Simulation summary

formula; space group; system; functional; remark; γ_surf [J m-2]
NiTi2O5; Cmcm; (001) surface, 9.8 Å film; DFT-r2SCAN; -; 1.39
hexagonal Fe₆Ge₂P(101̄0) surface; P6̄2m; 16.4 Å film; DFT-PBEsol; -; 2.02
monoclinic InGaAl₂P₂Sb₂(010) surface; Cm; 10.4 Å film; DFT-PBEsol; -; 0.46
monoclinic CsZnAs(010) surface; C2/m; 10.4 Å film; LDA+U; doubtful: it includes the strain energy of another functional's geometry; 0.54
rhombohedral BaPb₃(0001) surface; R3̄m; 22.9 Å film; HSE12s; doubtful: it includes the strain energy of another functional's geometry; 0.36
cubic Rb₂ReCl₆(111) surface; Fm3̄m; 5.7 Å film; DFT-HSE06; not the ground state; 0.06
Pd2CuIn; P3m1; (11-20) surface, 5.8 Å film; HISS; doubtful: it includes the strain energy of another functional's geometry; 0.91
cubic ScMnRh₂(110) surface; Fm3̄m; 4.4 Å film; DFT-r2SCAN; -; 1.81
tetragonal MgY₂S₃(001) surface; I4/mmm; 8.2 Å film; HSE03; doubtful: it includes the strain energy of another functional's geometry; 0.94
tetragonal ScGeO(100) surface; P4/nmm; 5.5 Å film; vdW-DF-C09; doubtful: it includes the strain energy of another functional's geometry; 1.37
Ti2NbAl3; Cmmm; (010) surface, 11.9 Å film; DFT-r2SCAN; -; 1.75
orthorhombic In₂AlAs₃(110) surface; C222₁; 5.6 Å film; rMS-RPBEl; doubtful: it includes the strain energy of another functional's geometry; 0.57